Simulation summary

ZrCo4Zn [F-43m]
functional: r2SCAN meta-GGA
density ρ: 8.37 g/cm3

Ga2AsSe4 [P4/nnc]
functional: HSE06 hybrid DFT
calculated bandgap: 2.2 eV

LaPt4CuGa2 [R-3m]
functional: r2SCAN meta-GGA
spectral width of the hyperbolic regime: 0.00 eV
average interband ε₂ between 800 and 2500 nm: 40

CaCu9In2 [R-3m]
functional: r2SCAN meta-GGA
electric field gradient V_zz at Ca: 0.94 ×10²¹ V/m²
EFG asymmetry (Ca): 0.00
absolute value of eQV_zz/h at the calcium nucleus: 0.927 MHz
highest pure quadrupole resonance frequency of calcium: 0.199 MHz

Sc2MgRh5Si2 [P4/mbm]
functional: r2SCAN meta-GGA
abs. cross section per particle volume (small sphere in water, 400–700 nm): 18 μm²/μm³
abs. cross section per particle volume (small sphere in water, 700–1350 nm): 4.3 μm²/μm³

C8H8N8S2Zn [P-1]
functional: r2SCAN+rVV10
electron effective mass along an axis tilted 8 degrees from [10−1]: 2.6 m_0
m_e* at 11° from the (010) plane normal: 17 m_0
electron effective mass along an axis tilted 9 degrees from [101]: 19 m_0

AgAu4Zn2 [I4/mmm]
functional: r2SCAN meta-GGA
CIELAB lightness L*: 88
colour parameter a*: 5
CIELAB b* (+ yellow, − blue): 9
C* (CIELAB color): 10

Ca3Ag4 [R-3]
functional: r2SCAN meta-GGA
(ρλ)_max (worst transport axis): 21.9 ×10⁻¹⁶ Ω m²

Ba4GaIr2O10 [Cmc21]
functional: r2SCAN meta-GGA
calculated bandgap: 0.2 eV

CrMn6GaN2 [P4/mmm]
functional: r2SCAN meta-GGA
Cr 3d contribution to N(E_F) in states per eV per Cr atom: 0.17
Mn 3d contribution to N(E_F) in states per eV per Mn atom: 0.37
Ga 4s contribution to N(E_F) in states per eV per Ga atom: 0.024
Ga 4p contribution to N(E_F) in states per eV per Ga atom: 0.35
N 2p contribution to N(E_F) in states per eV per N atom: 0.056

BiCu2O4 [I41/a]
functional: r2SCAN meta-GGA
O 2p orbital occupancy per atom: 5.0
occupied O 2p band centre relative to the VBM: -3.76 eV

MgMn2S4 [P2/m]
functional: r2SCAN meta-GGA
average QTAIM charge of Mg: 1.69 e
average QTAIM charge of Mn: 1.33 e
average QTAIM charge of S: -1.09 e

La3AgIn12 [P4/mmm]
functional: r2SCAN meta-GGA
electric field gradient V_zz at Ag: -0.18 ×10²¹ V/m²
EFG asymmetry (Ag): 0.00

LiFe2F6 [P42/mnm]
functional: r2SCAN+U
energy above the ground-state hull: 14 meV per atom
density ρ: 3.89 g/cm3

Sc2HfSi2 [P4/mbm]
functional: r2SCAN meta-GGA
real dielectric function ε_1(633 nm): 5.2
ε_2 at 633 nm: 16

cubic titanium disulfide [Fd-3m]
functional: r2SCAN meta-GGA
imaginary part of the dielectric constant due to interband transitions at 0.5 eV: 7.9
imaginary part of the dielectric constant due to interband transitions at 0.75 eV: 6.3
imaginary part of the dielectric constant due to interband transitions at 1 eV: 7.2
imaginary part of the dielectric constant due to interband transitions at 1.25 eV: 11
imaginary part of the dielectric constant due to interband transitions at 1.5 eV: 14
imaginary part of the dielectric constant due to interband transitions at 2 eV: 16